Computed values

* initially bare Si(100), with buckled dimers (p(2×2)), after adding 13.5 F per nm², one impact of a neutral 50 eV Ar atom, incident along the normal, aimed at a point 0.1 Å from the middle of the widest gap between the top atoms, on a line that passes 1.44 Å from F 0.5 Å below the top and 0.89 Å from Si 3.5 Å below the top, slab at 0 K, depths below the host's highest atom, negative above it: r²SCAN molecular dynamics (remark: the slab is thin for this impact; one trajectory, not a mean) depth of the projectile at t = 0.8 fs -3.00 Å, depth of the projectile at t = 5 fs -2.35 Å, depth of the projectile at t = 9.2 fs -1.70 Å, depth of the projectile at t = 13.4 fs -1.05 Å, depth of the projectile at t = 17.7 fs -0.40 Å, depth of the projectile at t = 22.2 fs 0.24 Å
* fluorinated (-111)-oriented surface of monoclinic-phase HfO2 with fluorine at 18.3 atoms per square nanometre, one impact of a neutral 25 eV Br atom, target at 0 K, bombarded at normal incidence, line of incidence 1.14 Å from F (1.0 Å above the surface) and 1.30 Å from Hf (0.5 Å deep), depth zero at the highest host atom, negative on the vacuum side: r²SCAN molecular dynamics (remark: one trajectory, not a mean) depth of the projectile at t = 52.5 fs -0.75 Å, depth of the projectile at t = 60.7 fs -0.53 Å, depth of the projectile at t = 120.3 fs -0.76 Å, depth of the projectile at t = 182.3 fs -1.99 Å, depth of the projectile at t = 215.3 fs -2.61 Å, depth of the projectile at t = 281.3 fs -3.89 Å
* structurally rearranged model of a-Si3N4 with F and NH species, one impact of a neutral 5 eV H atom, normal incidence at 0 K, aimed 0.1 Å off the highest Si, the path missing an F 0.6 Å above the top by 0.69 Å and an Si 0.8 Å below the top by 0.10 Å, z measured downward from the host's highest atom, negative above it: r²SCAN molecular dynamics (remark: one trajectory, not a mean; a learned potential made the glass) depth of the projectile at t = 14.6 fs -0.55 Å, depth of the projectile at t = 16.9 fs -0.48 Å, depth of the projectile at t = 24.1 fs -0.52 Å, depth of the projectile at t = 26.4 fs -0.61 Å, depth of the projectile at t = 36.7 fs -1.33 Å, depth of the projectile at t = 44.1 fs -1.92 Å
* initially bare TiN(100), after adding 8.4 O per nm², one impact of a neutral 25 eV Ar atom, incident along the normal, aimed at a point 0.1 Å from the highest Ti atom, on a line that passes 0.10 Å from Ti at the top and 1.90 Å from O 0.2 Å above the top, slab at 0 K, depths below the host's highest atom, negative above it: r²SCAN molecular dynamics (remark: one trajectory, not a mean) depth of the projectile at t = 1.2 fs -4.26 Å, depth of the projectile at t = 7.1 fs -3.61 Å, depth of the projectile at t = 13 fs -2.96 Å, depth of the projectile at t = 18.9 fs -2.31 Å, depth of the projectile at t = 24.9 fs -1.70 Å, depth of the projectile at t = 28.7 fs -1.41 Å
* freestanding 1L h-BN, one impact of a neutral 5 eV O atom, impinging along the normal, aimed 0.1 Å from the highest B, with the line 0.10 Å from an B atom and 1.38 Å from an N atom at the top, surface at 0 K, depths below the host's highest atom (above it negative): r²SCAN molecular dynamics (remark: one trajectory, not a mean) depth of the projectile at t = 1.2 fs -3.11 Å, depth of the projectile at t = 9.2 fs -2.48 Å, depth of the projectile at t = 17.3 fs -1.85 Å, depth of the projectile at t = 26.8 fs -1.21 Å, depth of the projectile at t = 50.7 fs -1.64 Å, depth of the projectile at t = 70.4 fs -2.17 Å
* F/W(110) with 14.2 F per nm² added to the bare surface, one impact of a neutral 25 eV Ar atom, incidence along the normal, b = 1.27 Å to F at height 1.6 Å above the top and b = 1.48 Å to F at height 1.6 Å above the top, aimed 0.1 Å from the highest W atom, slab at 0 K, depths referenced to the host's highest atom, positive below, negative above: r²SCAN molecular dynamics (remark: one trajectory, not a mean) depth of the projectile at t = 55 fs -2.16 Å, depth of the projectile at t = 74 fs -2.77 Å, depth of the projectile at t = 92.6 fs -3.37 Å, depth of the projectile at t = 113.1 fs -4.02 Å
* rearranged form of amorphous SiO2 with F, one impact of a neutral 50 eV Ar atom, incident along the normal, aimed at a point 0.1 Å from the middle of the widest gap between the top atoms, on a line that passes 1.84 Å from F 0.5 Å below the top and 1.56 Å from O 1.2 Å below the top, slab at 0 K, depths below the host's highest atom, negative above it: r²SCAN molecular dynamics (remark: one trajectory, not a mean; a learned potential made the glass) depth of the projectile at t = 539.3 fs 5.99 Å